formula	symmetry	system	method	remark	formation energy [eV per atom]	lab value
tetragonal CaMg4Pd2	P42/mnm	-	DFT-r2SCAN	-	-0.47	-
monoclinic PbGe2Br6	C2/m	nanosheet, layer count 1	rVV10	-	-0.90	-
Al2InSi3C3N3	P31m	-	DFT-r2SCAN	-	-0.74	-
monoclinic Mg2Cd2TeSe3	C2	-	MACE-MPA-0 (machine-learned potential)	-	-0.87	-
orthorhombic Rh2Ni3	Immm	-	DFT-PBEsol	-	0.06	-
monoclinic Y4N2SSe2	C2/m	-	DFT-HSE06	doubtful: it includes the strain energy of another functional's geometry	-2.12	-
In3AlSb4	Amm2	-	LAK	doubtful: it includes the strain energy of another functional's geometry	-0.28	-
cotunnite HfO2	Pnma	-	rMS-RPBEl	doubtful: it includes the strain energy of another functional's geometry	-3.24	HfO2 (phase not stated): formation enthalpy = -1145 kJ/mol (298 K)
hexagonal Mg2NiAl3	P63/mmc	-	DFT-r2SCAN	-	-0.26	-
tetragonal IrSn4	P4/nbm	-	PET-MAD-S 1.6 (machine-learned potential)	-	-0.13	-
orthorhombic V3BC	Cmcm	-	MACE-MPA-0 (machine-learned potential)	-	-0.59	-
monoclinic NaTaBr6	C2/m	-	r2SCAN+D3(BJ)	-	-1.43	-